[r2SCAN+rVV10] anti-anatase-type Mo2N (101) with a Bi (0001) overlayer: W_sep = 1.37 J/m2, angle of contact = 0 °, interfacial distance = 1.75 Å